1. HfGe2SiO8 in Pm, #6: vdW-DF2 effective mass of electrons 0.26 m_e
2. sodium rubidium niobium selenide (NaRbNbSe2) in P3m1, #156: LDA (remark: doubtful: it includes the strain energy of another functional's geometry) E_f -0.66 eV/atom
3. Pb3SeTe2 in P3m1, #156: PET-OMAD-S (machine-learned potential) E_f -0.20 eV/atom
4. tantalum chromium vanadium nitride (Ta2CrV2N5) in P3m1, #156, uniaxial strain ∥ [0001]: +1%: revPBE D(E) averaged from about 0.2 eV below to about 0.2 eV above E_F 0.252 states/eV per atom